Calculated properties

PET-OMat-S (machine-learned potential) predicts that L12 TaCo₃ [Pm3̄m, no. 221] has a modulus of rigidity (Hill average) of 119.8 GPa, a polycrystalline Young's modulus (Hill) of 305.3 GPa, an elastic stiffness coefficient c11 of 323.9 GPa, an elastic stiffness coefficient c12 of 176.2 GPa and an elastic stiffness coefficient c44 of 165.6 GPa.
SevenNet-0 (machine-learned potential) predicts that NaMg₄Sc [F4̄3m, no. 216] has a modulus of rigidity (Hill average) of 13.69 GPa, a polycrystalline Young's modulus (Hill) of 36.40 GPa, an elastic stiffness coefficient c11 of 53.09 GPa, an elastic stiffness coefficient c12 of 26.77 GPa, an elastic stiffness coefficient c44 of 14.05 GPa and a ν (Hill average) of 0.329.
SevenNet-l3i5 (machine-learned potential) gives CrFeCo₆Si₈ [R3, no. 146] a modulus of rigidity (Hill average) of 75.05 GPa, a polycrystalline Young's modulus (Hill) of 199.2 GPa, an elastic stiffness coefficient c11 of 292.6 GPa, an elastic stiffness coefficient c12 of 138.9 GPa, an elastic stiffness coefficient c13 of 135.8 GPa and an elastic stiffness coefficient c33 of 320.3 GPa.
MACE-MPA-0 (machine-learned potential) gives RuZrMo₄N₆ [P3m1, no. 156] a modulus of rigidity (Hill average) of 137.1 GPa, a polycrystalline Young's modulus (Hill) of 358.9 GPa, an elastic stiffness coefficient c11 of 450.8 GPa, an elastic stiffness coefficient c12 of 200.3 GPa, an elastic stiffness coefficient c13 of 226.3 GPa and an elastic stiffness coefficient c33 of 658.5 GPa.
DFT-PBEsol predicts that MgHgAl₄O₈ [F4̄3m, no. 216] has a modulus of rigidity (Hill average) of 72.56 GPa, a polycrystalline Young's modulus (Hill) of 192.7 GPa, an elastic stiffness coefficient c11 of 248.2 GPa, an elastic stiffness coefficient c12 of 155.4 GPa and an elastic stiffness coefficient c44 of 97.96 GPa.
MACE-MPA-0 (machine-learned potential) predicts that HfVMn [Imma, no. 74] has a modulus of rigidity (Hill average) of 65.78 GPa, a polycrystalline Young's modulus (Hill) of 176.8 GPa, a ν (Hill average) of 0.344, a longitudinal wave velocity of the polycrystalline aggregate of 5.172 km s⁻¹, a polycrystalline shear wave velocity of 2.521 km s⁻¹ and an elastic Debye temperature θ_D of 340.3 K.
PET-OMat-S (machine-learned potential) gives CoIr3Si4 [Pm] a modulus of rigidity (Hill average) of 94.03 GPa, a polycrystalline Young's modulus (Hill) of 244.8 GPa, a ν (Hill average) of 0.302, a longitudinal wave velocity of the polycrystalline aggregate of 5.425 km s⁻¹, a polycrystalline shear wave velocity of 2.891 km s⁻¹ and an elastic Debye temperature θ_D of 400.9 K.
SevenNet-0 (machine-learned potential) gives RbNi₂As₂ [I4/mmm, no. 139] (remark: doubtful: it relaxed to a cell whose proportions differ from the given one's by over 8%) a modulus of rigidity (Hill average) of 19.72 GPa, a polycrystalline Young's modulus (Hill) of 51.41 GPa, an elastic stiffness coefficient c11 of 98.11 GPa, an elastic stiffness coefficient c12 of 39.79 GPa, an elastic stiffness coefficient c13 of 34.24 GPa and an elastic stiffness coefficient c33 of 37.58 GPa.
MACE-MPA-0+D3(BJ) (machine-learned potential) gives Mg₂SnGeO₆ [R3, no. 146] a modulus of rigidity (Hill average) of 100.3 GPa, a polycrystalline Young's modulus (Hill) of 254.2 GPa, an elastic stiffness coefficient c11 of 325.1 GPa, an elastic stiffness coefficient c12 of 121.5 GPa, an elastic stiffness coefficient c13 of 112.8 GPa and an elastic stiffness coefficient c33 of 293.6 GPa.
PET-OMAD-S (machine-learned potential) predicts that In₂Ga₂AsSb₃ [R3m, no. 160] has a modulus of rigidity (Hill average) of 21.87 GPa, a polycrystalline Young's modulus (Hill) of 56.59 GPa, an elastic stiffness coefficient c11 of 75.73 GPa, an elastic stiffness coefficient c12 of 29.22 GPa, an elastic stiffness coefficient c13 of 27.70 GPa and an elastic stiffness coefficient c33 of 92.78 GPa.
Stillinger-Weber (force field) predicts that Cd₃Zn₃SSe₅ [P3m1, no. 156] has a modulus of rigidity (Hill average) of 32.42 GPa, a polycrystalline Young's modulus (Hill) of 82.96 GPa, an elastic stiffness coefficient c11 of 114.7 GPa, an elastic stiffness coefficient c12 of 43.10 GPa, an elastic stiffness coefficient c13 of 36.19 GPa and an elastic stiffness coefficient c33 of 105.6 GPa.
PET-OMAD-S (machine-learned potential) gives Na2Zn2SiSe [P4mm] a modulus of rigidity (Hill average) of 11.74 GPa, a polycrystalline Young's modulus (Hill) of 31.74 GPa, an elastic stiffness coefficient c11 of 82.67 GPa, an elastic stiffness coefficient c12 of 8.23 GPa, an elastic stiffness coefficient c13 of 22.00 GPa and an elastic stiffness coefficient c33 of 53.06 GPa.
SevenNet-0 (machine-learned potential) predicts that YScAl2N4 [Fmmm] has a modulus of rigidity (Hill average) of 99.54 GPa, a polycrystalline Young's modulus (Hill) of 258.6 GPa, a highest Γ-point phonon frequency of the simulation cell of 765.2 cm⁻¹ and a total energy minus that of the Pmm2 configuration in which 46% of pairs are unlike of 23.07 meV atom⁻¹.
MACE-MPA-0 (machine-learned potential) gives SnSi₂Ge₃ [I4̄m2, no. 119] a modulus of rigidity (Hill average) of 28.15 GPa, a polycrystalline Young's modulus (Hill) of 73.61 GPa, an elastic stiffness coefficient c11 of 106.8 GPa, an elastic stiffness coefficient c12 of 35.67 GPa, an elastic stiffness coefficient c13 of 50.68 GPa and an elastic stiffness coefficient c33 of 86.38 GPa.
PET-OMAD-S (machine-learned potential) predicts that TaMo₂CuAl₇ [Cm, no. 8] has a modulus of rigidity (Hill average) of 86.72 GPa and a polycrystalline Young's modulus (Hill) of 216.3 GPa.
PET-OMAD-S+D3(BJ) (machine-learned potential) gives SnSiS4 [P2/m] a modulus of rigidity (Hill average) of 29.48 GPa, a polycrystalline Young's modulus (Hill) of 73.47 GPa and a ν (Hill average) of 0.246.
PET-MAD-S 1.6 (machine-learned potential) gives YSc2N3 [P-3m1] a modulus of rigidity (Hill average) of 144.1 GPa, a polycrystalline Young's modulus (Hill) of 337.4 GPa, an elastic stiffness coefficient c11 of 355.5 GPa, an elastic stiffness coefficient c12 of 78.66 GPa, an elastic stiffness coefficient c13 of 72.24 GPa and an elastic stiffness coefficient c33 of 382.0 GPa.
PET-OMat-S (machine-learned potential) gives Zr₂Co₂AsSb [R3m, no. 160] a modulus of rigidity (Hill average) of 79.18 GPa, a polycrystalline Young's modulus (Hill) of 197.0 GPa, an elastic stiffness coefficient c11 of 228.6 GPa, an elastic stiffness coefficient c12 of 71.21 GPa, an elastic stiffness coefficient c13 of 82.25 GPa and an elastic stiffness coefficient c33 of 226.4 GPa.
rVV10 predicts that cubic Li3Bi [Fm-3m] has a modulus of rigidity (Hill average) of 20.66 GPa, a polycrystalline Young's modulus (Hill) of 49.91 GPa, an elastic stiffness coefficient c11 of 38.53 GPa, an elastic stiffness coefficient c12 of 23.45 GPa and an elastic stiffness coefficient c44 of 39.43 GPa.
PET-OMat-S (machine-learned potential) predicts that HfAu₃ [R3̄m, no. 166] has a modulus of rigidity (Hill average) of 27.11 GPa, a polycrystalline Young's modulus (Hill) of 76.42 GPa, an elastic stiffness coefficient c11 of 160.3 GPa, an elastic stiffness coefficient c12 of 130.3 GPa, an elastic stiffness coefficient c13 of 117.1 GPa and an elastic stiffness coefficient c33 of 225.3 GPa.
rigid-ion Morse (force field) gives SrAl₂ZrO₆ [P4/mmm, no. 123] a modulus of rigidity (Hill average) of 86.72 GPa, a polycrystalline Young's modulus (Hill) of 228.2 GPa, an elastic stiffness coefficient c11 of 263.4 GPa, an elastic stiffness coefficient c12 of 212.3 GPa, an elastic stiffness coefficient c13 of 142.0 GPa and an elastic stiffness coefficient c33 of 336.2 GPa.
DFT-PBE predicts that InGaPSb [P3m1, no. 156] has a modulus of rigidity (Hill average) of 25.51 GPa, a polycrystalline Young's modulus (Hill) of 65.27 GPa, an elastic stiffness coefficient c11 of 83.12 GPa, an elastic stiffness coefficient c12 of 34.62 GPa, an elastic stiffness coefficient c13 of 24.70 GPa and an elastic stiffness coefficient c33 of 110.0 GPa.
PET-OMat-S (machine-learned potential) gives Ag₃Cu₃SnGe [Pmm2, no. 25] a modulus of rigidity (Hill average) of 20.91 GPa and a polycrystalline Young's modulus (Hill) of 58.17 GPa.
MACE-MPA-0 (machine-learned potential) gives Hf₄ZrN₅ [R3̄m, no. 166] a modulus of rigidity (Hill average) of 128.5 GPa, a polycrystalline Young's modulus (Hill) of 332.9 GPa, an elastic stiffness coefficient c11 of 438.7 GPa, an elastic stiffness coefficient c12 of 181.2 GPa, an elastic stiffness coefficient c13 of 199.7 GPa and an elastic stiffness coefficient c33 of 404.8 GPa.